Q: What does HSE06 give for SrCu2Sn2 in C2/m?
A: The E_f is -0.38 eV per atom.

Task: estimate the PBEsol result for BaCu2TiTe3Se in P1.
Answer: E_f -0.71 eV per atom

Q: What does rev-vdW-DF2 give for Ba2ZnCuAl6 in R-3m (remark: doubtful: it includes the strain energy of another functional's geometry)?
A: The E_f is -0.13 eV per atom.

Q: What does LDA give for NaCaBN2 in I-4m2?
A: The E_f is -1.04 eV per atom.

Q: What does PBEsol+SOC give for ZrTi3N4 in Pmmm (remark: doubtful: it includes the strain energy of another functional's geometry)?
A: The E_f is -1.89 eV per atom.

Task: estimate the r2SCAN+SOC result for LuZr2N3 in I4/mmm.
Answer: E_f -2.00 eV per atom

Q: What does LDA give for CdInAlO4 in Imma (remark: doubtful: it includes the strain energy of another functional's geometry)?
A: The E_f is -2.16 eV per atom.

Task: estimate the MS-PBEl result for Mg3Hg4S5Se2 in R3m (remark: doubtful: it includes the strain energy of another functional's geometry).
Answer: E_f -0.64 eV per atom

Task: estimate the MACE-MPA-0 (machine-learned potential) result for La4AlGa3 in Cm.
Answer: E_f -0.55 eV per atom

Task: estimate the LDA result for CsRbLi2Se2 in P4mm.
Answer: E_f -1.26 eV per atom

Task: estimate the r²SCAN result for Y3Zn2Ga in P4/mmm.
Answer: E_f -0.50 eV per atom

Q: What does PET-OMat-S (machine-learned potential) give for Cd3Sn3S2Se4 in P-3m1?
A: The E_f is -0.45 eV per atom.

Q: What does r²SCAN give for In3GaP3As in Pmm2?
A: The E_f is -0.39 eV per atom.

Q: What does HSE06 give for NaBa2SbO in P4/mmm?
A: The E_f is -1.63 eV per atom.

Task: estimate the r²SCAN result for ZrNi2Si2 in I4/mmm.
Answer: E_f -0.85 eV per atom

Q: What does PET-OMAD-S (machine-learned potential) give for Al5N4 in R-3m (remark: doubtful: it includes the strain energy of another functional's geometry)?
A: The E_f is -1.11 eV per atom.

Task: estimate the SevenNet-l3i5 (machine-learned potential) result for Pb5Se7 in C2/m.
Answer: E_f -0.30 eV per atom

Q: What does mBEEF give for RbScC2O6 in R-3?
A: The E_f is -2.37 eV per atom.

Q: What does PBEsol give for Au2InGaSe4 in I-42m?
A: The E_f is -0.26 eV per atom.

Task: estimate the r²SCAN result for spinel germanium(IV) nitride (remark: doubtful: two programs disagree under PBEsol).
Answer: E_f -0.06 eV per atom
Measurements on Ge3N4 (phase not stated) find a formation enthalpy of -61.9 kJ/mol (298 K).

Task: estimate the r²SCAN result for Fr3Cs2HBr4 in C2/m.
Answer: E_f -1.69 eV per atom

Task: estimate the r²SCAN result for Ba2CaPbSe4 in P2/m.
Answer: E_f -1.91 eV per atom

Task: estimate the PBEsol result for SrAlGaSe4 in Ama2.
Answer: E_f -1.15 eV per atom

Task: estimate the r²SCAN result for TiV5Sn2 in P-4m2.
Answer: E_f -0.12 eV per atom